Simulation summary

rhombohedral Al4C3 (R-3m), neutral C interstitial, 28-atom cell, C-rich by PET-OMat-S (machine-learned potential) → defect formation energy 3.28 eV